Compound  Case  Theory  Remark  Stiffness coefficient C44 [GPa]  Stiffness coefficient C55 [GPa]  Stiffness coefficient C66 [GPa]
polar orthorhombic (Pca21) HfO2 with Y on 12.5% of the cation sites and Mo on 6.25% of the cation sites  stress-free, one quasi-random Hf26Y4Mo2O64 cell, single domain, axis 1 the long one and 3 along the polarization as counted from fluorite  DFT (r2SCAN)  not checked against measurements  84  68  109
Zn/W co-substituted Pca2₁ ZrO2 (Zn on 6.25% of cation sites, W on 6.25% of cation sites)  zero external stress, one Zr28Zn2W2O64 SQS supercell, one domain, index 1 for the long axis and 3 for the polar axis, pointing along P relative to fluorite  hybrid DFT (HSE06)  not checked against measurements  76  55  88
Si/Ce co-substituted Pca2₁ Hf0.5Zr0.5O2 (Si on 3.12% of cation sites, Ce on 3.12% of cation sites)  zero external stress, one Hf15Zr15SiCeO64 SQS supercell, one domain, index 1 for the long axis and 3 for the polar axis, pointing along P relative to fluorite  DFT (LDA)  not checked against measurements  88  92  127
polar orthorhombic Hf0.5Zr0.5O2 whose cation sites are 12.5% La and 6.25% Ti, with 3.12% of the O sites vacant to compensate  zero external stress, one Hf13Zr13La4Ti2O62 SQS supercell, one domain, index 1 for the long axis and 3 for the polar axis, pointing along P relative to fluorite  DFT-PBEsol  not checked against measurements  60  50  77
polar orthorhombic (Pca21) HfO2 with Se on 3.12% of the anion sites  stress-free, Hf32O62Se2 cell, single domain, axis 1 the long one and 3 along the polarization as counted from fluorite  hybrid DFT (HSE06)  not checked against measurements  69  86  128
Ca/Ta co-substituted Pca2₁ Hf0.5Zr0.5O2 (Ca on 6.25% of cation sites, Ta on 12.5% of cation sites)  zero external stress, one Hf13Zr13Ta4Ca2O64 SQS supercell, one domain, index 1 for the long axis and 3 for the polar axis, pointing along P relative to fluorite  DFT (LDA)  not checked against measurements  86  92  130
ZrO2 (polar orthorhombic, No. 29) doped with Sc on 6.25% of cation sites and Cl on 3.12% of anion sites  zero external stress, one Zr30Sc2O62Cl2 SQS supercell, one domain, index 1 for the long axis and 3 for the polar axis, pointing along P relative to fluorite  DFT-PBEsol  not checked against measurements  76  78  111
orthorhombic (oIII, Pca2_1) Hf0.5Zr0.5O2 with 3.12% of its oxygen sites left vacant without charge compensation  (001) layer strained biaxially by -2%, random alloy modelled by a single Hf16Zr16O62 SQS, no domain walls, long axis as 1 and polarization direction as 3, fluorite taken as the nonpolar reference  DFT-PBEsol  not checked against measurements  88  98  144